Within r2SCAN on r2SCAN+rVV10 geometries, a Cl atom (bonded to 3 Ir of the surface) of the adsorbed product of the step MoO2Cl2 → MoO2Cl* + Cl* on clean Ir(111) surface (adsorption density 0.98 nm⁻²) (remark: the product may have lower forms) is found to have a ground-state Bader charge of Cl of -0.34 e, a final-state partial charge on Cl from Bader analysis, including the charge of the core hole of 0.02 e and an increase in the adsorbate's Bader electron population with the core hole (an overestimate of the charge transfer) of 0.69.
A Cl atom (bonded to 3 Ru of the surface) of reacted BCl3 (split into BCl2 (on Ru) and Cl (on Ru)) on clean Ru(0001) surface (adsorption density 0.99 nm⁻²) was studied in r2SCAN on r2SCAN+rVV10 geometries (remark: other products may be lower), where its ground-state Bader charge of Cl equals -0.47 e, its final-state partial charge on Cl from Bader analysis, including the charge of the core hole equals -0.03 e and its increase in the adsorbate's Bader electron population with the core hole (an overestimate of the charge transfer) equals 0.61.
Within r2SCAN on r2SCAN+rVV10 geometries, a Cl atom (bonded to Si; one of 6 alike) of gaseous hexachlorodisilane (Si2Cl6) (in the isolated-molecule limit) is found to have a ground-state Bader charge of Cl of -0.73 e and a final-state partial charge on Cl from Bader analysis, including the charge of the core hole of 0.03 e.
Within r2SCAN on r2SCAN+rVV10 geometries, a Cl atom (bonded to Al and 2 Ni of the surface) of reacted GeCl4 (split into Cl3Ge (on Al and Ni) and Cl (on Al and Ni)) on clean (110) surface of NiAl (adsorption density 1.08 nm⁻²) (remark: other products may be lower) is found to have a ground-state Bader charge of Cl of -0.70 e, a final-state partial charge on Cl from Bader analysis, including the charge of the core hole of -0.13 e and an increase in the adsorbate's Bader electron population with the core hole (an overestimate of the charge transfer) of 0.50.
A Cl atom (in Cl3Ti; bonded to Ti; one of 2 alike) of the adsorbed product of the step O-H* + TiCl4 → O-TiCl3* + HCl on non-crystalline InGaZnO4 carrying 6.9 OH per nm² of surface (adsorption density 0.86 nm⁻²) was studied in r2SCAN on r2SCAN+rVV10 geometries (remark: one small patch, and a learned potential made the glass; the surface is metastable, as it has a lower form; the product may have lower forms), where its ground-state Bader charge of Cl equals -0.56 e, its final-state partial charge on Cl from Bader analysis, including the charge of the core hole equals 0.10 e, its increase in the adsorbate's Bader electron population with the core hole (an overestimate of the charge transfer) equals 0.27 and its difference between the highest and lowest initial-state Cl 2p3/2 shifts of like atoms equals 0.31 eV.
A Cl atom (in Cl2Si; bonded to Si) of reacted Si2Cl6 (split into ClSi (on W), Cl2Si (on W) and 3 × Cl (on W)) on bare W(110) (coverage 0.88 per nm²) was studied in r2SCAN on r2SCAN+rVV10 geometries (remark: other products may be lower), where its ground-state Bader charge of Cl equals -0.74 e, its final-state partial charge on Cl from Bader analysis, including the charge of the core hole equals -0.06 e and its increase in the adsorbate's Bader electron population with the core hole (an overestimate of the charge transfer) equals 0.89.
A Cl atom (in Cl4Mo; bonded to Mo; one of 4 alike) of the adsorbed product of the step N-H* + MoCl5 → N-MoCl4* + HCl on β-Si3N4(0001) termination carrying 6.0 NH2 + 6.0 NH per nm² (adsorption density 0.67 nm⁻²) was studied in r2SCAN on r2SCAN+rVV10 geometries (remark: the product may have lower forms), where its ground-state Bader charge of Cl equals -0.58 e, its final-state partial charge on Cl from Bader analysis, including the charge of the core hole equals 0.06 e, its increase in the adsorbate's Bader electron population with the core hole (an overestimate of the charge transfer) equals 0.23 and its difference between the highest and lowest initial-state Cl 2p3/2 shifts of like atoms equals 0.10 eV.
Within r2SCAN on r2SCAN+rVV10 geometries, a Cl atom (bonded to Hf; one of 4 alike) of intact adsorbed HfCl4 on α-cristobalite SiO2(101) with 4.9 F per nm² (coverage 0.61 per nm²) is found to have a ground-state Bader charge of Cl of -0.56 e, a final-state partial charge on Cl from Bader analysis, including the charge of the core hole of 0.13 e, an increase in the adsorbate's Bader electron population with the core hole (an overestimate of the charge transfer) of 0.04 and a difference between the highest and lowest initial-state Cl 2p3/2 shifts of like atoms of 0.13 eV.